| Compound | Space group | experiment | Functional | Result |
|---|---|---|---|---|
| LaNiPtGa₂ | P4/nmm | - | DFT-r2SCAN | energy of formation -0.81 eV/atom |
| LiGeTaO₅ | C2/c | - | DFT-r2SCAN | gap slope with pressure 22.6 meV/GPa; calculated gap slope with log volume -2.71 eV; calculated least direct gap slope with log volume -2.71 eV; hydrostatic bulk modulus 120 GPa |
| Pd₂Au | I4/mmm | - | DFT-r2SCAN | unscreened plasma energy of free electrons 5.90 eV; least unscreened plasma energy over polarisations 5.65 eV; lowest plasmon 22.93 eV; plasmonic quality −ε1/ε2 at 633 nm 0.63; sunlight absorbed by an opaque piece 30 %; daylight through a 10 nm film 26 % |
| YPtAl2 | Cmcm | - | DFT-r2SCAN | reflectance (450 nm) 51 %; reflectance (550 nm) 55 %; reflectance (633 nm) 58 %; reflectance (650 nm) 58 % |
| Pt9AgSn2 | P4/mmm | - | DFT-r2SCAN | resistivity times mean free path along worst axis 17.2 ×10⁻¹⁶ Ω m² |
| Ta3Nb7 | C2/m | - | DFT-r2SCAN | mean Bader charge (Ta) -0.16 e; mean Bader charge (Nb) 0.07 e |
| Tl₂PbGeS₄ | P2₁/c | density = 6.38 g/cm³ (monoclinic, calculated from X-ray cell) | r2SCAN+rVV10 | energy above hull 0.0 meV/atom; cohesive energy 3.58 eV/atom; density 6.44 g/cm³; formation energy with spin-orbit coupling -0.492 eV/atom |
| RbYBe₂F₈ | C2/m | - | DFT-r2SCAN | hole mass (at 17° from a) 22 m_e; hole mass (along b) 32 m_e |
| ScHf₂Pd₃ | P4/mmm | - | DFT-r2SCAN | quadrupole coupling size (Hf) 150 MHz; highest NQR line (Hf) 32.2 MHz |
| La2CoZnTe | P4/mmm | - | r2SCAN+rVV10 | shear modulus 33.1 GPa; Young's modulus 84.6 GPa; Poisson ratio 0.28; density 7.03 g/cm³; hydrostatic bulk modulus 63.4 GPa; universal anisotropy index 0.48 |
| Y₄Pd₂O | P2₁/m | - | DFT-r2SCAN | plasma frequency 2.10 eV; rms Fermi velocity 2.33 ×10⁵ m/s; resistivity times mean free path 28.4 ×10⁻¹⁶ Ω m²; lowest plasma frequency 1.69 eV; highest plasma frequency 2.36 eV; resistivity times mean free path along best axis 22.5 ×10⁻¹⁶ Ω m² |
| CaAu₂Zn₂Ga₂ | R3̄m | - | DFT-r2SCAN | field gradient's asymmetry (Ga) 0.00; quadrupole coupling size (Ga) 55.5 MHz; highest NQR line (Ga) 27.7 MHz |